Simulation summary

With DFT (PBEsol), we obtain for the (100) surface of BiPO4 (bismuth(III) phosphate) (space group Cmcm) (10.5 Å film) a conduction band minimum below the vacuum level of 4.2 eV.